Simulation summary

When LiNi₂Si (No. 225) is calculated with AM05, the density of states within about 0.2 eV of the Fermi energy is 0.567 states/eV per atom and the ⟨vF⟩ is 5.207 10⁵ m/s. When L12 Pt₃In (+1.6% equibiaxial strain in (111), other strain components zero) is calculated with HISS, the density of states within about 0.2 eV of the Fermi energy is 0.553 states/eV per atom, the ⟨vF⟩ is 5.162 10⁵ m/s, the energy relative to the unstrained structure is 12.46 meV atom⁻¹ and the average in-plane normal stress (+ tensile, − compressive) is 7.456 GPa. When Mo₂RhPt (No. 47) is calculated with HISS, the density of states within about 0.2 eV of the Fermi energy is 0.494 states/eV per atom and the ⟨vF⟩ is 5.856 10⁵ m/s. We ran DFT (LDA) on CuAu₂AgIn (No. 156) and found that its density of states within about 0.2 eV of the Fermi energy is 0.299 states/eV per atom. We ran DFT (LDA) on WMoSi₂ (No. 187) and found that its density of states within about 0.2 eV of the Fermi energy is 0.345 states/eV per atom and its ⟨vF⟩ is 4.570 10⁵ m/s. When BaRh2GeAs (I4mm) (+1.5% biaxial strain in the (001) plane) is calculated with vdW-DF2, the density of states within about 0.2 eV of the Fermi energy is 0.679 states/eV per atom, the energy relative to the unstrained structure is 3.350 meV atom⁻¹ and the average in-plane normal stress (+ tensile, − compressive) is 1.260 GPa. We ran DFT (LDA) on MgScAg₂ (No. 225) and found that its density of states within about 0.2 eV of the Fermi energy is 0.633 states/eV per atom and its ⟨vF⟩ is 5.384 10⁵ m/s. We ran DFT-PBEsol on ScZr₄Cd (No. 65) (remark: doubtful: the average over energy may be far from the value at the Fermi level itself, and can even change the other way) and found that its density of states within about 0.2 eV of the Fermi energy is 1.243 states/eV per atom. When IrRh (No. 187) is calculated with OFR2, the density of states within about 0.2 eV of the Fermi energy is 1.421 states/eV per atom and the ⟨vF⟩ is 4.246 10⁵ m/s. We ran HISS on FePb₂ (No. 140) and found that its density of states within about 0.2 eV of the Fermi energy is 0.396 states/eV per atom, its spin polarization near EF is -6.54 % and its maximum local spin moment is 3.159 μ_B. We ran DFT (LDA) on Sc₃Ru₂Si (No. 123) (in the Sc₃Ru₂Ga lattice) and found that its density of states within about 0.2 eV of the Fermi energy is 0.427 states/eV per atom. We ran vdW-DF2 on Zr2CSn (R-3m) (on the lattice of Ti2CSn) and found that its density of states within about 0.2 eV of the Fermi energy is 0.442 states/eV per atom and its ⟨vF⟩ is 4.898 10⁵ m/s. We ran WC on Zr₂NbAu (No. 123) and found that its density of states within about 0.2 eV of the Fermi energy is 1.038 states/eV per atom. When ZnInGe₃ (No. 8) is calculated with hybrid DFT (HSE06) (remark: doubtful), the density of states within about 0.2 eV of the Fermi energy is 0.251 states/eV per atom. When Ta₂AuZn (No. 123) is calculated with DFT (r2SCAN), the density of states within about 0.2 eV of the Fermi energy is 0.530 states/eV per atom, the ⟨vF⟩ is 5.802 10⁵ m/s, the orientationally averaged unscreened plasma frequency is 5.926 eV, the basal-plane Drude plasma energy ħω_p is 6.673 eV, the c-axis Drude plasma frequency is 4.038 eV and the directionally averaged resistivity–mean free path product is 9.521 10⁻¹⁶ Ω m². When Zr2CN (I41/amd) (on the lattice of Ti2CN) is calculated with BEEF-vdW, the density of states within about 0.2 eV of the Fermi energy is 0.203 states/eV per atom. We ran DFT (LDA) on Li2MgIn (Fm-3m) and found that its density of states within about 0.2 eV of the Fermi energy is 0.292 states/eV per atom and its ⟨vF⟩ is 10.03 10⁵ m/s. We ran DFT (LDA) on ZrTi₂Se₆ (No. 164) (under uniaxial strain of -2.4% in the [1-100] direction) and found that its density of states within about 0.2 eV of the Fermi energy is 0.290 states/eV per atom. We ran DFT-PBEsol on RhCuTe₄ (No. 10) (+1.6% [100] uniaxial strain, lateral dimensions fixed) and found that its density of states within about 0.2 eV of the Fermi energy is 0.443 states/eV per atom, its energy relative to the unstrained structure is 1.323 meV atom⁻¹ and its uniaxial stress σ (positive in tension) is 1.031 GPa. We ran DFT (r2SCAN) on Mn₂CoSn (No. 216) (+1% isotropic strain within the (111) plane) and found that its density of states within about 0.2 eV of the Fermi energy is 0.198 states/eV per atom, its ⟨vF⟩ is 8.564 10⁵ m/s, its energy relative to the unstrained structure is 2.305 meV atom⁻¹ and its average in-plane normal stress (+ tensile, − compressive) is 2.580 GPa. We ran hybrid DFT (HSE06) on In₃Al₂N₃As₂ (No. 160) (at 1.5 GPa) and found that its density of states within about 0.2 eV of the Fermi energy is 0.056 states/eV per atom. When La₂InGa₃Al₄ (No. 38) is calculated with PBEsol+SOC, the density of states within about 0.2 eV of the Fermi energy is 0.520 states/eV per atom. When La₂Ru₃Pt (No. 166) is calculated with BEEF-vdW, the density of states within about 0.2 eV of the Fermi energy is 0.780 states/eV per atom. When Lu2PdAl6 (P-3m1) is calculated with hybrid DFT (HSE06), the density of states within about 0.2 eV of the Fermi energy is 0.365 states/eV per atom.